Simulation summary

Compound & Theory & Remark & 0 K thermochemical threshold energy [eV] \\
\hline
gas-phase dissociative electron attachment e⁻ + IrCp(CO)(NH3) → Ir(CO)(NH3)⁻ + Cp & PBE0-D3(BJ)//ωB97X-D3(BJ) & not checked against measurements & 2.42 \\